First-principles data

| Crystal | Symmetry | Method | P type limit above valence band [eV] | N type limit below conduction band [eV] |
|---|---|---|---|---|
| ordered Cd₀.₅Zn₀.₅S | P4̄m2 | r²SCAN with HSE06 band edges | -0.08 | -0.44 |